Calculated properties

Calculations on B_i in c-Si (net spin 1 μB at charge 0 and 0 μB at charge -1) with r2SCAN (remark: one charge is never the lowest (negative U); such barriers missed their lab check, and real ones can be far lower) yield a classical barrier for electron capture at charge state 0 (configuration-coordinate diagram) of 0.00 eV, a nonradiative electron capture barrier in the Marcus approximation, charge state 0 before capture of 0.00 eV and a Marcus barrier for valence-band hole capture by the -1 charge state of 0.19 eV.
Calculations on W_i in 4H-SiC (net spin 0 μB at charge +4 and 1 μB at charge +3) with HSE06 (remark: an unsure charge correction; such barriers missed their lab check, and real ones can be far lower) yield a classical hole capture barrier at charge +3 from the configuration coordinate diagram of 0.07 eV and a Marcus barrier for valence-band hole capture by the +3 charge state of 0.07 eV.